First-principles data

At the r2SCAN level, Ba3La2Cu4O11 [I4mm, no. 107] shows a magnetic moment of 0.00 Bohr magnetons per atom.
According to r2SCAN+rVV10, CsNi8Bi8 [P422, no. 89] (remark: the magnetic order is undecided) has a magnetic moment of 0.00 Bohr magnetons per atom.
At the r2SCAN+U+rVV10 level, Rb3Mn2Br7 [P63, no. 173] (remark: the magnetic order is undecided) shows a magnetic moment of 0.00 Bohr magnetons per atom.
According to r2SCAN+U, GeVO3 [R3c, no. 161] (remark: the magnetic order is undecided) has a magnetic moment of 0.59 Bohr magnetons per atom.
According to r2SCAN+rVV10, NaLiZnS2 [P3m1, no. 156] has a magnetic moment of 0.00 Bohr magnetons per atom.
According to PBE, Ni2Si3P [Pn-3m] has a magnetic moment of 0.00 Bohr magnetons per atom.
According to r2SCAN, KMn2H5 [I222, no. 23] has a magnetic moment of 0.00 Bohr magnetons per atom.
At the r2SCAN level, Hf7Ge3O20 [Pban] shows a magnetic moment of 0.00 Bohr magnetons per atom.
According to PBEsol, AgCa2YSe4 [P4/mmm, no. 123] has a magnetic moment of 0.00 Bohr magnetons per atom.
At the HSEsol level, Lu2SeS2 [Immm, no. 71] shows a magnetic moment of 0.00 Bohr magnetons per atom.
According to r2SCAN, Na2CuAlAs2 [P-4m2, no. 115] has a magnetic moment of 0.00 Bohr magnetons per atom.
At the r2SCAN+rVV10 level, CsAgUS3 [Cmcm] shows a magnetic moment of 0.33 Bohr magnetons per atom.
At the r2SCAN+U level, Cs2V2HF5 [Amm2, no. 38] shows a magnetic moment of 0.00 Bohr magnetons per atom.
At the r2SCAN+U+rVV10 level, NiGe(OH)6 [R3, no. 146] shows a magnetic moment of 0.00 Bohr magnetons per atom.
According to r2SCAN+U+rVV10, LiTl2FeCl6 [Fm-3m] has a magnetic moment of 0.00 Bohr magnetons per atom.
At the PBE level, Mo3O5F [Pmn21, no. 31] shows a magnetic moment of 0.00 Bohr magnetons per atom.
At the r2SCAN+U level, Cr2VO6 [C2/m, no. 12] shows a magnetic moment of 0.56 Bohr magnetons per atom.
At the r2SCAN level, L12 ZrPt3 shows a magnetic moment of 0.00 Bohr magnetons per atom.
According to PBEsol, Ca6Pd2Zn [P-62m] has a magnetic moment of 0.00 Bohr magnetons per atom.
At the HSEsol level, thallium tantalum selenide [P-43m, no. 215] shows a magnetic moment of 0.00 Bohr magnetons per atom.
At the r2SCAN+U level, V2ReBr8 [P2, no. 3] shows a magnetic moment of 0.00 Bohr magnetons per atom.
At the r2SCAN level, Ca5Bi3Cl [P63/mcm, no. 193] shows a magnetic moment of 0.00 Bohr magnetons per atom.
At the r2SCAN level, NaBa7Nd4Zn24 [Cm, no. 8] (remark: 4f moments left out) shows a magnetic moment of 0.00 Bohr magnetons per atom.
According to PBE, LaCd2 [P6/mmm, no. 191] has a magnetic moment of 0.00 Bohr magnetons per atom.